DFT results

According to r2SCAN on r2SCAN+rVV10 geometries, a surface Ta atom (bonded to 10 Ta, and to 5 C of the adsorbate; level with the adsorbate-free surface's top heavy atom) beside intact adsorbed HfCp(NMe2)3 on clean Ta(110) (surface concentration Γ = 0.81 nm⁻²) (remark: partly dissociated, with a bond stretched by over 18%) has a Q$_{Bader}$ of Ta (ground state) of 0.44 e and a QTAIM charge of Ta in the presence of the core hole, including the hole's charge of -0.28 e.